{"compound": "ZnCdTe2", "space_group": "Pmn21", "method": "B3PW91", "remark": "doubtful: it includes the strain energy of another functional's geometry", "mixing enthalpy with respect to P42/mnm ZnTe and P42/mnm CdTe [meV atom⁻¹]": 19.53}